{"formula": "Pt2Si", "sg": "P63/mmc, #194", "xc": "DFT (r2SCAN)", "density of states N(E) averaged over approximately EF ± 0.2 eV [states/eV per atom]": 0.355}
{"formula": "Zr2HgAl", "sg": "P4/mmm, #123", "xc": "DFT (r2SCAN)", "density of states N(E) averaged over approximately EF ± 0.2 eV [states/eV per atom]": 0.694, "⟨vF⟩ [10⁵ m/s]": 4.229}